First-principles data

At the r2SCAN level, the point defect Al_Ga in trigonal Ga2Rh2Ge (P-3m1) (sublattice concentration 1/12) shows a density of states within about 0.4 eV of the Fermi energy of 0.469 states/eV per atom.
At the PET-OMat-S (machine-learned potential) level, tetragonal MnScGe (I4/mmm) shows a lowest ω_opt(Γ) (< 0 if imaginary) of 126.8 cm^-1.
According to HSE06, the point defect V_Pb^0 in tetragonal PbSr3Te4 (P4/mmm) (32-atom host supercell, chemical potentials taken from the elemental phases) (remark: doubtful: it includes the strain energy of another functional's geometry) has an energy of formation of 2.85 eV.
At the PBEsol level, hexagonal AuKCl2 (P63/mmc) shows an atomic volume of 37.5 Å^3/atom.
According to LDA (VWN), monoclinic ordered Mo0.5W0.5Pt2 (C2/m) has a density of states within about 0.4 eV of the Fermi energy of 0.561 states/eV per atom.
At the PBEsol+U+SOC level, orthorhombic PrGeSi (Imma) (remark: doubtful: the cells may differ in a second way, such as a distortion that only some of them made, so their differences needn't come from the stated change) shows a total magnetic moment per atom of 0.67 μB/atom.
According to LDA, the point defect Ru_Ni^0 (next to 11 Ni and 1 Ru) in tetragonal Ni8Ru (I4/mmm) (27-atom supercell) (remark: doubtful) has a total magnetization of the cell of 12.56 μB.
According to r2SCAN, monoclinic SnAu2In2 (P21/m) has a formation enthalpy of -0.21 eV per atom.
At the PBEsol+SOC level, a (100)-oriented film of La2MgP2 (~12 Å thick, indexed on the ordered crystal's axes) shows a workfunction of 2.94 eV.
At the r2SCAN level, La3Pt2Pd2Ge4 (Immm) shows a density of states within about 0.4 eV of the Fermi energy of 0.616 states/eV per atom.
At the PET-OMat-S (machine-learned potential) level, a (100) slab of tetragonal AlNi2Hf2Sb (I-42d) (t_film = 10.5 Å) shows a surface energy σ of 1.82 J m⁻².
According to vdW-DF3-opt1, a (100) slab of tetragonal ZrY2P3 (I4/mmm) (t_film = 7.7 Å) (remark: doubtful: it includes the strain energy of another functional's geometry) has a surface energy σ of 1.66 J m⁻².
According to r2SCAN, the point defect Cs_K^0 in tetragonal Pb2In2KCs (P4mm) (24-atom supercell) (remark: doubtful) has a density of states within about 0.4 eV of the Fermi energy of 0.192 states/eV per atom.
According to r²SCAN+rVV10, the point defect Na_Li (site 2 of 2) in monoclinic SnCoLi2S4 (Pc) (sublattice concentration 1/8) has a substitution energy E_sub of 0.44 eV.
At the r2SCAN level, delafossite CuLaO2 (R-3m) shows an a-axis length of 3.853 Å and a c of 16.89 Å. In experiments on it, a = 3.833, c = 17.092 Å (delafossite).
According to HSE06, monoclinic RhRb3CsO4 (Cm) has a formation enthalpy of -1.14 eV per atom.
According to r2SCAN, BaRh2Zn (R3m) has an a-axis length of 4.403 Å and a c of 16.60 Å.
At the r²SCAN+rVV10 level, the point defect Re_Zr in 1T-zirconium(IV) telluride (sublattice concentration 1/9) (remark: doubtful) shows a total magnetization of the cell of 2.242 μB.
At the HSE06 level, Ag substituting for Cd in CdGaSbSe (R3m) (14.3% Ag) shows a calculated largest spacing between adjacent energy levels near the Fermi level of 0.829 eV and a calculated E_gap (HOMO-LUMO) of 0.000 eV.
At the PET-OMAD-S (machine-learned potential) level, the point defect Ba_i^0 in tetragonal Sn4Zn3AgBa2 (P-4m2) (30-atom host supercell, chemical potentials taken from the elemental phases) shows an energy of formation of 3.31 eV.
At the r²SCAN+rVV10 level, a (010) slab of triclinic GaInB2As4 (P1) (t_film = 3.7 Å) (remark: doubtful: it includes the strain energy of another functional's geometry) shows a surface energy σ of 0.60 J m⁻².
According to r²SCAN+D3(BJ), the point defect Ca_i^0 in rhombohedral Al9CaSr4 (R-3m) (28-atom host supercell, chemical potentials taken from the elemental phases) has an energy of formation of 0.52 eV.
According to HSE12, a (010) slab of monoclinic Ba2GeNAs (P21/m) (t_film = 10.4 Å) has a calculated Eg (direct) of 0.887 eV.
According to MACE-MPA-0+D3(BJ) (machine-learned potential), trigonal Zr3S2Se4 (P3m1) has a B0 of 35 GPa.
At the EAM (force field) level, a (110) slab of tetragonal Ag4Au4Pt (I4/mmm) (t_film = 12.1 Å) shows a surface energy σ of 1.08 J m⁻².
At the RS-DDH level, the point defect Cl_S in monoclinic Na2HSI (P21/m) (sublattice concentration 1/8) (remark: doubtful: differences from other cells or methods may come from unequal k-meshes, smearings or other settings) shows a highest spin magnetic moment among all atomic sites of 0.308 μB.
At the PBEsol level, a (001) slab of VLuO3 perovskite (t_film = 7.7 Å) shows a workfunction of 3.26 eV.
At the WC level, a (100)-oriented film of WTa4 (slab thickness ca. 7 Å, Miller indices {210} referred to the underlying cubic lattice) shows a density of states within about 0.2 eV of the Fermi energy of 0.974 states/eV per atom.
At the HSE06 level, a (110) slab of tetragonal NiPt4 (I4/m) (t_film = 12.9 Å) shows a total magnetic moment per atom of 0.61 μB/atom.
According to r2SCAN, Ti5CrRh4 (P4/mmm) (remark: without LO-TO splitting) has a highest phonon wavenumber at q = 0 (without LO–TO splitting) of 329 cm^-1.
According to RS-DDH, the point defect V_N^0 (site 5 of 6) in tetragonal ordered Sc0.625Al0.375N (P4mm) (32-atom supercell) has a calculated E_gap (HOMO-LUMO) of 0.000 eV.
According to r²SCAN+D3(BJ)-ATM, a (010) slab of monoclinic TiScLa2O6 (P21/c) (t_film = 8.5 Å) has a calculated energy gap of 0.67 eV.